Computed values

Fe3PdPtNi2 (P-1) / HSE03 (remark: doubtful: it includes the strain energy of another functional's geometry) / alloy formation enthalpy from the C2/m parent compounds Fe3Pt2Ni2 and Fe3Pd2Ni2 -2.585 meV per atom